Formula & Space group & Case & Functional & Remark & Result \\
\hline
ZrMoS₄ & Pmmn & uniaxial strain ∥ [100]: +3.6%, transverse dimensions constant & SCAN & - & electronic DOS in a window of about ±0.4 eV centered on the Fermi energy 0.565 states/eV per atom \\
Al4NAs2Sb & I-4 & - & DFT (LDA) & without LO-TO splitting & maximum zone-center phonon frequency (no LO-TO splitting) 565 1/cm \\